Calculations on the (0 1 0) HfCu2I6 surface (P21/c) with r2SCAN+rVV10 yield a γ_surf of 0.23 J/m^2. With r2SCAN meta-GGA, we obtain for Zn5NiAs4 (P-42m) a D_calc of 5.97 g/cc, an energy above the convex hull of competing phases of 120 meV atom⁻¹, a cohesive energy (E_coh) of 2.46 eV atom⁻¹ and a DOS(EF) of 0.21 per eV per atom.